First-principles data

ZrSnSe4 in Imma, (110) surface, 5.4 Å film by PET-MAD-S 1.6 (machine-learned potential) => surface energy 0.34 J/m2